{"compound": "orthorhombic BaBiO(BO3)", "space_group": "Pnma, #62", "system": "(101) facet", "method": "r2SCAN", "ionization energy [eV]": 5.74}
{"compound": "orthorhombic BaMnS2(130) surface", "space_group": "Pnma, #62", "method": "r²SCAN+rVV10", "ionization energy [eV]": 3.98}
{"compound": "tetragonal Sb2OS2(001) surface", "space_group": "P4/nmm, #129", "method": "r²SCAN+rVV10", "ionization energy [eV]": 4.60}
{"compound": "orthorhombic Dy2Se2S(100) surface", "space_group": "Pnma, #62", "method": "r²SCAN+rVV10", "remark": "4f levels left out", "ionization energy [eV]": 6.25}
{"compound": "RbMg4Bi3", "space_group": "P4/mmm", "system": "(001) surface", "method": "r²SCAN+rVV10", "ionization energy [eV]": 2.68}
{"compound": "tetragonal Cu2MgSnTe4(001) surface", "space_group": "I-42m, #121", "method": "r2SCAN", "ionization energy [eV]": 4.93}
{"compound": "LiGaMo2O8", "space_group": "P-1", "system": "(10-1) surface", "method": "r2SCAN", "ionization energy [eV]": 8.06}
{"compound": "RaMnPF", "space_group": "P4/nmm", "system": "(001) surface, no spin", "method": "r2SCAN", "ionization energy [eV]": 2.79}
{"compound": "monoclinic Li2TiTeO6(110) surface", "space_group": "P2/c, #13", "method": "r2SCAN", "ionization energy [eV]": 7.23}
{"compound": "brownmillerite Sr2In2O5", "space_group": "Ima2", "system": "(010) surface", "method": "PBEsol", "ionization energy [eV]": 5.62}
{"compound": "In3GaO6", "space_group": "R-3", "system": "(21-31) surface", "method": "r²SCAN+rVV10", "ionization energy [eV]": 6.21}
{"compound": "orthorhombic In2Mo3O12(100) surface", "method": "r2SCAN", "ionization energy [eV]": 8.29}
{"compound": "RbNbO(P2O7)", "space_group": "P21/c", "system": "(001) surface", "method": "r2SCAN", "ionization energy [eV]": 7.24}
{"compound": "monoclinic SrMo5O8(011) surface", "space_group": "P21/c, #14", "method": "r2SCAN", "ionization energy [eV]": 3.26}
{"compound": "tetragonal ThNCl(001) surface", "space_group": "P4/nmm, #129", "method": "r2SCAN", "ionization energy [eV]": 6.06}
{"compound": "rhombohedral YIn(BO3)2(10-14) surface", "space_group": "R-3, #148", "method": "r2SCAN", "ionization energy [eV]": 6.68}